DFT results

rev-vdW-DF2 gives Ru(C2H5)(CO)2* dissociation into Ru(CO)2* and C2H5* on Ru(10-15) a Ru–C distance in the transition state, breaking bond of 2.65 Å, a TS imaginary mode frequency with a frozen slab (absolute value) of 49 cm⁻¹, a net charge on the adsorbate at the saddle point (Bader partitioning) of -0.57 e and a zero-point energy correction to the forward activation energy of 0.01 eV.